HISS predicts that ZrAl₂ (zirconium dialuminide) (P6/mmm, #191) (remark: without LO-TO splitting) has a top zone-centre optical mode of 423 cm^-1.
PET-OMAD-S (machine-learned potential) predicts that Zn₇MgS₆Se₂ (P3m1, #156) has a volume per atom of 20.4 Å^3/atom.